- amorphous In-Ga oxide (In:Ga = 1:5), O atom (bonded to 3 Ga; 3.28 Å from the defect) at interstitial H (charge +1; as a hydroxyl; nearest metals Ga at 2.3 Å, Ga at 2.6 Å, Ga at 2.8 Å, Ga at 2.8 Å and Ga at 2.8 Å): LAK on r2SCAN geometries (remark: such values missed their lab check; a learned potential made the glass) ¹⁷O quadrupolar coupling constant C_Q 3.59 MHz
- amorphous oxide of Ga and Zn in the atomic ratio 1:5, O atom (bonded to 2 Ga and 1 Zn; 2.70 Å from the defect) at an O vacancy holding one H (charge +1; as H on metal; the missing O was bonded to 2 Ga and 1 Zn; nearest metals Ga at 1.9 Å, Ga at 2.0 Å, Zn at 2.6 Å, Zn at 3.0 Å and Zn at 3.4 Å): r2SCAN (remark: such values missed their lab check; a learned potential made the glass) ¹⁷O quadrupolar coupling constant C_Q 4.97 MHz, EFG asymmetry parameter η 0.72